{"compound": "YNi4SnAl2", "space_group": "R-3m", "system": "on the lattice of YNi4GaAl2", "method": "r2SCAN meta-GGA", "density of states within about 0.2 eV of the Fermi level [states/eV per atom]": 0.541, "shear modulus (Hill average) [GPa]": 53.48, "Young's modulus (Hill average) [GPa]": 143.1, "elastic constant C11 [GPa]": 268.6, "elastic constant C12 [GPa]": 134.1, "elastic constant C13 [GPa]": 116.6}